Computed values

| compound | space group | case | functional | remark | result |
|---|---|---|---|---|---|
| Nb | Im3̄m, cubic | I at a substitutional site (INb) | r2SCAN + defect scattering theory | - | residual resistivity per atomic percent in the dilute limit 5.97 μΩ cm per at.% |
| adsorbed CH₂NC(CH₃)NCH₂ on the Ni-terminated (100) surface of δ-Ni₂Si (axis convention b < a < c) | - | - | r2SCAN+rVV10//rev-vdW-DF2 | the same calculation in rev-vdW-DF2 missed its lab check | ΔEf (vs. CH₄(g), NH₃(g), H₂(g)) 4.75 eV |
| InAs | F4̄3m, cubic | coherent twin boundary with (111) as the twin plane, periodic rotation twins 36 Å apart, stretched 3% perpendicular to the twin plane, work against the corresponding constant stress counted | TASK on r2SCAN geometries | not checked against measurements; a shift away from the gap comes only from the repetition | calculated BGN -0.007 eV; valence band maximum relative to that of the perfect crystal 0.002 eV; conduction-band-edge shift with respect to the defect-free crystal, ΔE_CBM 0.009 eV |
| reaction of aqueous Fe(CN)₃(H₂O)₃ with CN⁻ to form Fe(CN)₄(H₂O)₂⁻ and H₂O | - | ligand, in any protonation state: cyanide | PBE0-D3(BJ)/SMD//B3LYP-D4 with no outer waters | the same calculation in ωB97M-V/SMD missed its lab check; the method's mean absolute error on like measurements is 8.8 log units | binding constant expressed as log10 K at 25 °C 16.1 |
| H₂S adsorbed on a bare anatase TiO₂(001) slab | - | 0.78 intact molecules per nm² | r2SCAN+rVV10 | the real surface's reconstruction is left out; at best metastable, as a reacted form is lower in r2SCAN+rVV10; a bond of the surface opens | deformation energy of the surface 0.41 eV; energy cost of distorting the adsorbate from its free geometry to its adsorbed geometry 0.01 eV; interaction energy of adsorbate and substrate frozen in their adsorbed geometries -1.27 eV; non-local van der Waals contribution to the adsorption energy -0.11 eV; adsorption-induced change in zero-point energy 0.09 eV; highest adsorbate harmonic frequency 2685 cm^-1 |
| β-Ga2O3 (C2/m) with Ti on 4.17% of the Ga sites (1.6×10²¹ cm⁻³) | - | periodic array of neutral dopants, site beside 6 O, at the undoped r2SCAN lattice, site symmetry m, no spin-orbit coupling | LAK on r2SCAN geometries | the same calculation in HSE06 missed its lab check; dopant states pin the Fermi level, so the carrier count is an estimate | calculated Eg(doped) − Eg(undoped), taken between host-like band edges 0.136 eV |
| oxygen loss from adsorbed O₃ (O₃* → O₂* + O*) on the Ir(111) slab carrying 1.2 preadsorbed C5H4Me groups per nm² | - | supercell area of 1.61 nm² | RPBE//rev-vdW-DF2 | no saddle, as the path falls straight to the products | peak energy of the proposed pathway relative to the adsorbed products at infinite separation 2.02 eV; energy of the highest point on the proposed path relative to the gas-phase reactant -1.86 eV |
| (111) slab in vacuum with 5 cation layers cleaved from bulk cubic HfO₂ (space group P4̄3m) | - | at +1.5% biaxial strain, bare, held to its symmetry | one-shot HSE06 on r2SCAN+rVV10 orbitals and geometries | not checked against measurements; keeps its phase only while its symmetry is held; the k-mesh can miss a band edge | IE (positive polar face) 7.63 eV; IE of the P⁻ face 7.58 eV; χ (P⁺ surface) 2.06 eV; E_vac − E_CBM at the negative polar face 2.02 eV; calculated VBM–CBM gap (counting any surface states) 5.6 eV |
| Hf₀.₅Zr₀.₅O₂ (Pca2₁) | - | (101) thin film under 0% biaxial strain, one quasirandom Hf₁₆Zr₁₆O₆₄ supercell | r2SCAN+rVV10 | not checked against measurements | unit-cell edge length a 5.250 Å; lattice parameter b 5.040 Å; c 5.063 Å |
| In₂O₃ in the amorphous state | - | O atom (bonded to 4 In; 3.41 Å from the defect) at an O vacancy (charge +2; the missing O was bonded to 3 In; nearest metals In at 2.2 Å, In at 2.6 Å, In at 2.7 Å, In at 3.4 Å and In at 3.7 Å) | LAK on r2SCAN geometries | such values missed their lab check; a learned potential made the glass; includes a lasting rearrangement of the glass | ¹⁷O QCC (C_Q) -1.69 MHz |
| vanadium–osmium neutral-atom pair in isolation | - | energetically lowest electronic state obtained | scalar-relativistic r2SCAN | - | highest occupied molecular orbital energy at a separation of 0.7 Å -3.42 eV; highest occupied molecular orbital energy at a separation of 0.8 Å -3.09 eV; highest occupied molecular orbital energy at a separation of 0.9 Å -3.12 eV; highest occupied molecular orbital energy at a separation of 1 Å -3.20 eV; highest occupied molecular orbital energy at a separation of 1.1 Å -3.22 eV; highest occupied molecular orbital energy at a separation of 1.2 Å -3.17 eV |
| rhenium–lead neutral-atom pair in isolation | - | lowest-energy electronic solution found, vs. two non-interacting atoms | scalar-relativistic ωB97M-V | not checked against measurements | interaction energy ΔE_int at 0.45 Å 8063.0 eV; interaction energy ΔE_int at 0.5 Å 5592.1 eV; interaction energy ΔE_int at 0.6 Å 2894.9 eV; interaction energy ΔE_int at 0.7 Å 1616.5 eV; interaction energy ΔE_int at 0.8 Å 943.5 eV; interaction energy ΔE_int at 0.9 Å 570.6 eV |
| the transition state of the gas-phase oxidative addition MoI4 + NH3 → MoH(NH2)I4 | - | singlet path | ωB97X-D3(BJ) | - | d(N–H) of the breaking bond 1.44 Å; MBO of the breaking N–H bond 0.29; Mo···N separation in the nascent bond 2.00 Å; Mayer bond index for the forming Mo-N bond 0.97; Mo···H separation in the nascent bond 1.66 Å; Mayer bond index for the forming Mo-H bond 0.57 |
| the gas-phase dissociative electron attachment e⁻ + GeCl3(StBu) → GeCl3 + StBu⁻ | - | - | PBE0-D3(BJ)//ωB97X-D3(BJ) | not checked against measurements | thermochemical threshold at 0 K 1.10 eV |
| splitting of CH₃OH* into co-products CH₃* and OH* on the (111) face of rhodium | - | - | r2SCAN+rVV10//rev-vdW-DF2 | the same calculation in rev-vdW-DF2 missed its lab check; the slab's lower magnetic state isn't used | activation barrier relative to the adsorbed reactant 1.92 eV; TS energy vs. gas-phase reactant 1.10 eV |
| CH₃N* → CH₂N* + H* on the Al-terminated RuAl(100) surface | - | - | harmonic transition-state theory on RPBE//rev-vdW-DF2 | - | log10 kf(200 °C) in s⁻¹ 9.1; log10 kf(300 °C) in s⁻¹ 9.8; log10 kf(400 °C) in s⁻¹ 10.2; log10(k_rev/s⁻¹) at 300 °C, per site at unit coverages 9.1 |